| compound | symmetry | case | theory | result |
|---|---|---|---|---|
| monoclinic AgCNS | - | uniaxially strained by +3% along [100] | HSE06 | calculated smallest direct gap 3.831 eV |
| AlKO$_{8}$Se$_{2}$ | P$\bar{3}$m1, #164 | under 8 GPa pressure | HSE06 | calculated smallest direct gap 5.427 eV; median energy of the optical transitions 13.28 eV |
| ordered Mg$_{0.25}$Cd$_{0.75}$S | R3m, #160 | - | HSE12 | calculated smallest direct gap 2.788 eV |
| F$_{2}$H$_{2}$Sn | C2/c, #15 | under 4 GPa pressure | DD-RSH-CAM | calculated smallest direct gap 8.112 eV |
| Br$_{6}$Cs$_{2}$KY | Fm$\bar{3}$m, #225 | - | GW (G0W0 from HSE06) | calculated smallest direct gap 6.964 eV |
| As$_{2}$CdLaLi | P3m1, #156 | (0001) biaxial strain, ε = -0.75% | PBEsol | calculated smallest direct gap 1.018 eV |
| NaO$_{8}$P$_{3}$ | C2/m, #12 | uniaxially strained by -3% along [001] | GW (G0W0 from HSE06) | calculated smallest direct gap 8.928 eV |
| orthorhombic KTlCdSnSe4 | I222, #23 | constrained to the KTlCdSnTe4 lattice | HSE06 | calculated smallest direct gap 2.846 eV |